First-principles data

intermetallic TaW₄(107) slab (I4/mmm) | r²SCAN | surface energy σ: 3.74 J/m²
titanium boride (TiB₂) (P3̄m1), (0001) facet | r²SCAN | surface energy σ: 1.19 J/m²